[DFT-PBEsol] monoclinic P21/c phase of HfO₂ with 3.12% of the O atoms removed for charge compensation and 12.5% of the cations replaced by Y, layer by layer, in adjacent cation planes normal to the b axis of the ferroelectric phase, σ = 0, Hf₂₈Y₄O₆₂ supercell (remark: not checked against measurements): ε_∞ (mean) = 4.82
[binary-encounter-Bethe (BEB) theory on G0W0 levels//ωB97X-D3(BJ)] gaseous SiF(OH)2, name: fluorodihydroxosilicon (remark: this method missed its lab check): peak electron-impact total ionization cross section (TICS) = 7.71 Å²